Computed values

With DFT (r2SCAN), we obtain for K2Cd(N3)4 (C2/m) (remark: without LO-TO splitting) a highest Γ-point phonon frequency of 2205 cm^-1.

Calculations on Heusler Ni2MnSn with DFT (r2SCAN) (remark: without LO-TO splitting) yield a highest Γ-point phonon frequency of 219 cm^-1.

With r2SCAN+U, we obtain for tetragonal VWO4 (I41md, No. 109) (remark: has imaginary modes; without LO-TO splitting) a highest Γ-point phonon frequency of 836 cm^-1.

With r2SCAN+rVV10, we obtain for monoclinic CoC6O2N6H8 (C2/m, No. 12) (remark: has imaginary modes; without LO-TO splitting) a highest Γ-point phonon frequency of 3312 cm^-1.